Simulation summary

According to harmonic transition-state theory on rev-vdW-DF2, HBr* → Br* + H* on Br-precovered Mo(110) (6.2 Br atoms/nm²) (slab cell with a surface area of 1.12 nm²) (remark: this method missed its lab check on clean surfaces' barriers; the saddle is mainly another motion than the bond's breaking) has a log10 kf(200 °C) in s⁻¹ of 12.9, a log10 kf(300 °C) in s⁻¹ of 13.1, a log10 kf(400 °C) in s⁻¹ of 13.1 and a log10 of the reverse reaction rate per site in s⁻¹ at unit coverages and 300 °C of -5.5. At the harmonic transition-state theory on rev-vdW-DF2 level, the reaction Ru(CH2CHCHCH2)(PhEt)* + O* → Ru(CH2CHCHCH)(PhEt)* + OH* on Ru(0001) (PhEt: ethylbenzene) (remark: this method missed its lab check on barriers) shows a log10 of the forward rate constant in s⁻¹ at 200 °C, per site at unit coverages of -1.6, a log10 of the forward rate constant in s⁻¹ at 300 °C, per site at unit coverages of 0.9, a log10 of the forward rate constant in s⁻¹ at 400 °C, per site at unit coverages of 2.7 and a log10 of the reverse reaction rate per site in s⁻¹ at unit coverages and 300 °C of -0.8.